Computed values

Calculations on the 4H-Ge(0001) surface (P63/mmc, No. 194) (13.3 Å film, hydrogen-capped) with MACE-MPA-0 (machine-learned potential) yield a γ (relative to bulk and molecular H2) of 0.295 J m⁻².